Compound & Symmetry & Case & Functional & Surface energy γ [J m-2] \\
\hline
IrZn2Ge & P63/mmc & (0001) surface, 4.1 Å film & LDA+SOC & 1.47 \\